At the LDA level, Cd3Se2S (Imm2, orthorhombic) shows an atomic volume of 26.3 Å^3/atom.